Task: estimate the rev-vdW-DF2 result for GaSc<sub>3</sub>O (Pmmm, no. 47).
Answer: E<sub>form</sub> -1.55 eV atom⁻¹

Q: What does TM give for MgPb<sub>4</sub>TeSe<sub>4</sub> (I4/m, no. 87) (remark: doubtful: it includes the strain energy of another functional's geometry)?
A: The E<sub>form</sub> is -0.62 eV atom⁻¹.